Calculated properties

At the PET-OMAD-S+D3(BJ) (machine-learned potential) level, Sb2S2Te in R-3m, rhombohedral ((0001) plane strained biaxially by +1.5%, remaining dimensions unchanged) shows an E(ε) − E(0) of 3.680 meV atom⁻¹ and a direction-averaged in-plane stress σip (positive for tension) of 1.521 GPa.

At the DFT (r2SCAN) level, ZnAl2O4 spinel in Fd-3m (-3% biaxial strain in the (110) plane, other dimensions held) shows an E(ε) − E(0) of 28.73 meV atom⁻¹ and a direction-averaged in-plane stress σip (positive for tension) of -17.29 GPa.

According to DFT (PBEsol), Cs2AgAs in Cmcm, orthorhombic (under biaxial strain of +1.5% in the (001) plane) has an E(ε) − E(0) of 1.601 meV atom⁻¹ and a direction-averaged in-plane stress σip (positive for tension) of 0.474 GPa.

According to SevenNet-l3i5 (machine-learned potential), RbKCaH4 in I4mm, tetragonal (strained +3.6% in shear between [001] and [100]) has an E(ε) − E(0) of 1.125 meV atom⁻¹ and a σ_shear of 0.479 GPa.

At the DFT (LDA) level, ordered Mg0.5Zn0.5O in P4/mmm, tetragonal (under uniaxial strain of -3% in the [110] direction) shows an E(ε) − E(0) of 6.348 meV atom⁻¹ and a uniaxial tensile stress (negative in compression) of -7.697 GPa.

According to DFT (PBEsol), CuPt-type In0.5Al0.5P (under biaxial strain of -1% in the (0001) plane) has an E(ε) − E(0) of 2.327 meV atom⁻¹ and a direction-averaged in-plane stress σip (positive for tension) of -1.637 GPa.

At the DFT (PBEsol) level, L21 NbFe2Al ((110) plane strained biaxially by +2%, remaining dimensions unchanged) shows an E(ε) − E(0) of 15.38 meV atom⁻¹ and a direction-averaged in-plane stress σip (positive for tension) of 9.909 GPa.

According to DFT (PBEsol), BeZn3S4 in R3m, rhombohedral (uniaxially strained by +2.4% along [1-100], zero transverse strain) has an E(ε) − E(0) of 4.311 meV atom⁻¹ and a uniaxial tensile stress (negative in compression) of 3.151 GPa.

According to SG4, ordered In0.5Ga0.5As in Cm, monoclinic (under biaxial strain of +1.5% in the (001) plane) has an E(ε) − E(0) of 3.451 meV atom⁻¹ and a direction-averaged in-plane stress σip (positive for tension) of 1.475 GPa.

At the MACE-MPA-0 (machine-learned potential) level, Sn2Ge2SSe3 in R3m (-0.75% uniaxial strain along [11-20]) shows an E(ε) − E(0) of 0.106 meV atom⁻¹ and a uniaxial tensile stress (negative in compression) of -0.204 GPa.

According to GAM, In4N2PSb in P3m1, trigonal (under biaxial strain of -2% in the (0001) plane) (remark: doubtful) has an E(ε) − E(0) of 5.770 meV atom⁻¹.

At the PET-MAD-S 1.6 (machine-learned potential) level, Ga2AlBP4 in P3m1, trigonal (under biaxial strain of -1.5% in the (10-10) plane) shows an E(ε) − E(0) of 5.448 meV atom⁻¹ and a direction-averaged in-plane stress σip (positive for tension) of -3.320 GPa.

According to MACE-MPA-0 (machine-learned potential), ordered AgCl0.75Br0.25 in I-42m, tetragonal (under uniaxial strain of -0.75% in the [001] direction) has an E(ε) − E(0) of 0.015 meV atom⁻¹ and a uniaxial tensile stress (negative in compression) of -0.022 GPa.

According to DFT (r2SCAN), ordered In0.5Ga0.5Te in I4/mcm, tetragonal (uniaxially strained by -1.5% along [100], zero transverse strain) has an E(ε) − E(0) of 1.125 meV atom⁻¹ and a uniaxial tensile stress (negative in compression) of -0.589 GPa.

According to DFT (PBEsol), ordered Mg0.25Hg0.75Se0.25Te0.75 in R3m, rhombohedral (under biaxial strain of +0.8% in the (0001) plane) has an E(ε) − E(0) of 0.949 meV atom⁻¹ and a direction-averaged in-plane stress σip (positive for tension) of 0.569 GPa.

According to MACE-MPA-0 (machine-learned potential), ordered KTa0.5Nb0.5O3 in Imm2, orthorhombic (under biaxial strain of -2% in the (010) plane) (remark: doubtful: the cell's symmetry or starting geometry may have kept it from a lower structure) has an E(ε) − E(0) of 7.330 meV atom⁻¹ and a direction-averaged in-plane stress σip (positive for tension) of -4.742 GPa.

At the DFT (PBEsol) level, VNi6Bi in P4/mmm, tetragonal (under biaxial strain of -1% in the (001) plane) shows an E(ε) − E(0) of 1.846 meV atom⁻¹ and a direction-averaged in-plane stress σip (positive for tension) of -2.594 GPa.

According to PET-OMat-S (machine-learned potential), wurtzite ZnO in P63mc, hexagonal (uniaxially strained by +2% along [11-20], zero transverse strain) has an E(ε) − E(0) of 2.863 meV atom⁻¹ and a uniaxial tensile stress (negative in compression) of 3.704 GPa.

According to N12, KNa4CuO2Se in P4/mmm (+3% uniaxial strain along [001]) has an E(ε) − E(0) of 3.211 meV atom⁻¹ and a uniaxial tensile stress (negative in compression) of 1.661 GPa.

According to DFT (PBEsol), BaCaNi in P21/m (-2% uniaxial strain along [100]) has an E(ε) − E(0) of 0.832 meV atom⁻¹ and a uniaxial tensile stress (negative in compression) of -0.409 GPa.

At the DFT (PBEsol) level, RuAl2 in I4/mmm, tetragonal (uniaxially strained by -2.25% along [110], zero transverse strain) shows an E(ε) − E(0) of 8.113 meV atom⁻¹ and a uniaxial tensile stress (negative in compression) of -8.683 GPa.

According to DFT (PBEsol), Pb5SnS4Se2 in P-3m1, trigonal (under biaxial strain of -1.2% in the (11-20) plane) has an E(ε) − E(0) of 2.441 meV atom⁻¹ and a direction-averaged in-plane stress σip (positive for tension) of -1.294 GPa.

At the DFT (r2SCAN) level, perovskite KZnF3 ((001) plane strained biaxially by +3%, remaining dimensions unchanged) shows an E(ε) − E(0) of 12.27 meV atom⁻¹ and a direction-averaged in-plane stress σip (positive for tension) of 5.009 GPa.

At the DFT (PBEsol) level, AlBAs2 in R3m, rhombohedral ((0001) plane strained biaxially by +2%, remaining dimensions unchanged) shows an E(ε) − E(0) of 8.626 meV atom⁻¹ and a direction-averaged in-plane stress σip (positive for tension) of 3.798 GPa.